At the DD-PBE0 + transition-state theory with r2SCAN prefactors level, V_O in a-In-Ga-O (In:Ga = 1:2) (averaged across samples) (remark: a learned potential made the glass; not checked against measurements) shows an activation energy of the defect's diffusivity (charge +2, 100 to 400 °C) of 1.54 eV.
At the HSE06 (relaxed in HSE06) + transition-state theory with r2SCAN prefactors level, oxygen vacancy in 1:2:1 amorphous In-Ga-Zn oxide (In:Ga:Zn cation ratio) (sample #6, 171 atoms) (remark: a learned potential made the glass; not checked against measurements) shows an activation energy of the defect's diffusivity (charge +2, 100 to 400 °C) of 1.32 eV and a log10 of the diffusivity's Arrhenius prefactor in cm²/s (charge +2, 100 to 400 °C) of -1.4.
At the HISS + transition-state theory with r2SCAN prefactors level, an O vacancy in amorphous InGaZnO4 (cooled at 270 K/ps) (168-atom sample no. 4) (remark: a learned potential made the glass; not checked against measurements; corrected for the glass's own relaxation) shows an activation energy of the defect's diffusivity (charge +2, 100 to 400 °C) of 1.88 eV and a log10 of the diffusivity's Arrhenius prefactor in cm²/s (charge +2, 100 to 400 °C) of -0.9.
At the r2SCAN + transition-state theory level, H_i in a-In-Ga-O (In:Ga = 1:5) (sample #5, 180 atoms) (remark: a learned potential made the glass; the activation energy is too high, to judge by measurements) shows an activation energy of the defect's diffusivity (charge +1, 100 to 400 °C) of 1.06 eV and a log10 of the diffusivity's Arrhenius prefactor in cm²/s (charge +1, 100 to 400 °C) of -2.4.